Simulation summary

- alpha-MgH2 (P42/mnm), +2.25% shear strain between [001] and [100]: PET-MAD-S 1.6 (machine-learned potential) energy difference ΔE with respect to the unstrained lattice 0.648 meV atom⁻¹, stress in shear 0.910 GPa
- C (R3̄m, rhombohedral), (0001) biaxial strain, ε = -2%: GFN1-xTB (tight binding) energy difference ΔE with respect to the unstrained lattice 34.06 meV atom⁻¹, average in-plane stress (σ_xx + σ_yy)/2 (tensile > 0) -32.85 GPa
- AlBN2 (Cm), -1% biaxial strain in the (001) plane: r2SCAN+rVV10 energy difference ΔE with respect to the unstrained lattice 3.420 meV atom⁻¹, average in-plane stress (σ_xx + σ_yy)/2 (tensile > 0) -5.810 GPa
- orthorhombic S₂Si (Ibam, orthorhombic), (100) biaxial strain, ε = +1.2%: MACE-MPA-0+D3(BJ) (machine-learned potential) energy difference ΔE with respect to the unstrained lattice 1.606 meV atom⁻¹, average in-plane stress (σ_xx + σ_yy)/2 (tensile > 0) 0.873 GPa
- fluorite-type Cl₂Sr (Fm3̄m, cubic), (001) biaxial strain, ε = +1%: PBE+D3(BJ) energy difference ΔE with respect to the unstrained lattice 1.378 meV atom⁻¹, average in-plane stress (σ_xx + σ_yy)/2 (tensile > 0) 0.778 GPa
- MgZnO2 (P4/mmm), -1.2% biaxial strain in the (001) plane: AM05 energy difference ΔE with respect to the unstrained lattice 2.848 meV atom⁻¹, average in-plane stress (σ_xx + σ_yy)/2 (tensile > 0) -4.257 GPa
- GaBAsSb (R3m), +1.6% biaxial strain in the (0001) plane: MACE-MPA-0 (machine-learned potential) energy difference ΔE with respect to the unstrained lattice 4.837 meV atom⁻¹, average in-plane stress (σ_xx + σ_yy)/2 (tensile > 0) 2.241 GPa
- zincblende AlAs, under biaxial strain of -2.25% in the (001) plane, other dimensions fixed: PBE+D3(BJ) energy difference ΔE with respect to the unstrained lattice 12.54 meV atom⁻¹, average in-plane stress (σ_xx + σ_yy)/2 (tensile > 0) -4.071 GPa
- MgGeN2 (P3m1), -0.75% biaxial strain in the (0001) plane: r2SCAN+D3(BJ) energy difference ΔE with respect to the unstrained lattice 1.536 meV atom⁻¹, average in-plane stress (σ_xx + σ_yy)/2 (tensile > 0) -2.734 GPa
- BrO₃Rb (R3m, rhombohedral), (0001) biaxial strain, ε = +1%: BLYP (remark: doubtful: it relaxed to a cell whose proportions differ from the given one's by over 8%) energy difference ΔE with respect to the unstrained lattice 0.413 meV atom⁻¹, average in-plane stress (σ_xx + σ_yy)/2 (tensile > 0) 0.311 GPa
- B1 FLi, under biaxial strain of +1% in the (111) plane, other dimensions fixed: PBEsol+D3(BJ) energy difference ΔE with respect to the unstrained lattice 0.827 meV atom⁻¹, average in-plane stress (σ_xx + σ_yy)/2 (tensile > 0) 1.950 GPa
- LaSF (P4/nmm), -1.5% biaxial strain in the (001) plane: PBEsol energy difference ΔE with respect to the unstrained lattice 4.491 meV atom⁻¹, average in-plane stress (σ_xx + σ_yy)/2 (tensile > 0) -2.503 GPa
- hcp Cd (P63/mmc), +1.6% uniaxial strain along [0001], other dimensions held: PBEsol (remark: doubtful: the k-mesh, or the interpolation on it, may be too coarse) energy difference ΔE with respect to the unstrained lattice 1.437 meV atom⁻¹, uniaxial stress σ (positive in tension) 1.369 GPa
- zinc-blende CdS (F-43m), +2% biaxial strain in the (111) plane, other dimensions held: PBEsol energy difference ΔE with respect to the unstrained lattice 8.287 meV atom⁻¹, average in-plane stress (σ_xx + σ_yy)/2 (tensile > 0) 2.625 GPa
- bcc Na, [110], [001] shear strain component = +6.75%: SevenNet-l3i5 (machine-learned potential) energy difference ΔE with respect to the unstrained lattice 2.265 meV atom⁻¹, stress in shear 0.295 GPa
- AlN₂Sc (P4̄m2, tetragonal), (001) biaxial strain, ε = -1.6%: PET-MAD-S 1.6+D3(BJ) (machine-learned potential) energy difference ΔE with respect to the unstrained lattice 3.897 meV atom⁻¹, average in-plane stress (σ_xx + σ_yy)/2 (tensile > 0) -3.292 GPa
- AlInP₂ (P4̄m2, tetragonal), -3.6% strain applied along the [100] axis: GFN1-xTB (tight binding) energy difference ΔE with respect to the unstrained lattice 8.455 meV atom⁻¹, uniaxial stress σ (positive in tension) -3.220 GPa
- anti-CdI2-type CTa₂, +3% [0001] uniaxial strain, lateral dimensions fixed: MACE-MPA-0 (machine-learned potential) energy difference ΔE with respect to the unstrained lattice 18.41 meV atom⁻¹, uniaxial stress σ (positive in tension) 13.41 GPa
- Ge₃Si (P4̄m2, tetragonal), +4.5% [001] uniaxial strain, lateral dimensions fixed: Tersoff (force field) energy difference ΔE with respect to the unstrained lattice 18.42 meV atom⁻¹, uniaxial stress σ (positive in tension) 5.822 GPa
- wurtzite AlN (P6₃mc, hexagonal), (0001) biaxial strain, ε = +2.4%: PET-OMAD-S (machine-learned potential) energy difference ΔE with respect to the unstrained lattice 15.54 meV atom⁻¹, average in-plane stress (σ_xx + σ_yy)/2 (tensile > 0) 9.476 GPa
- rhombohedral GeTe, (0001) biaxial strain, ε = -3%: PET-OMAD-S (machine-learned potential) energy difference ΔE with respect to the unstrained lattice 11.10 meV atom⁻¹, average in-plane stress (σ_xx + σ_yy)/2 (tensile > 0) -2.286 GPa
- zincblende SZn (F4̄3m, cubic), (001) biaxial strain, ε = +2.4%: r2SCAN energy difference ΔE with respect to the unstrained lattice 6.165 meV atom⁻¹, average in-plane stress (σ_xx + σ_yy)/2 (tensile > 0) 2.102 GPa
- galena (PbS) (Fm3̄m, cubic), (111) biaxial strain, ε = -1.5%: WC energy difference ΔE with respect to the unstrained lattice 3.147 meV atom⁻¹, average in-plane stress (σ_xx + σ_yy)/2 (tensile > 0) -1.297 GPa
- rocksalt NTi (Fm3̄m, cubic), under biaxial strain of +1% in the (110) plane, other dimensions fixed: MEAM (force field) energy difference ΔE with respect to the unstrained lattice 4.181 meV atom⁻¹, average in-plane stress (σ_xx + σ_yy)/2 (tensile > 0) 6.805 GPa
- B2 AgMg, (001) biaxial strain, ε = +4.5%: PET-MAD-S 1.6 (machine-learned potential) energy difference ΔE with respect to the unstrained lattice 13.82 meV atom⁻¹, average in-plane stress (σ_xx + σ_yy)/2 (tensile > 0) 2.947 GPa
- InN₂Sc (P3m1, trigonal), (0001) biaxial strain, ε = -1%: PBE energy difference ΔE with respect to the unstrained lattice 2.176 meV atom⁻¹, average in-plane stress (σ_xx + σ_yy)/2 (tensile > 0) -2.230 GPa
- B3 OZn, -1.2% strain applied along the [110] axis: rigid-ion Morse (force field) energy difference ΔE with respect to the unstrained lattice 0.558 meV atom⁻¹, uniaxial stress σ (positive in tension) -1.294 GPa
- hexagonal diamond Si (P6₃/mmc, hexagonal), +2.4% [112̄0] uniaxial strain, lateral dimensions fixed: PBEsol energy difference ΔE with respect to the unstrained lattice 6.334 meV atom⁻¹, uniaxial stress σ (positive in tension) 4.216 GPa
- CY₂ (R3̄m, rhombohedral), +1.5% strain applied along the [0001] axis: PET-OMat-S (machine-learned potential) energy difference ΔE with respect to the unstrained lattice 1.205 meV atom⁻¹, uniaxial stress σ (positive in tension) 1.079 GPa
- rocksalt SSc (Fm3̄m, cubic), +1.6% strain applied along the [001] axis: PET-MAD-S 1.6 (machine-learned potential) energy difference ΔE with respect to the unstrained lattice 3.054 meV atom⁻¹, uniaxial stress σ (positive in tension) 3.381 GPa
- AsB₂N (P4̄m2, tetragonal), +3% [110] uniaxial strain, lateral dimensions fixed: r2SCAN energy difference ΔE with respect to the unstrained lattice 10.22 meV atom⁻¹, uniaxial stress σ (positive in tension) 11.58 GPa
- GaInN₃Sc (P3m1, trigonal), under biaxial strain of +2.25% in the (0001) plane, other dimensions fixed: PET-MAD-S 1.6+D3(BJ) (machine-learned potential) energy difference ΔE with respect to the unstrained lattice 18.22 meV atom⁻¹, average in-plane stress (σ_xx + σ_yy)/2 (tensile > 0) 11.21 GPa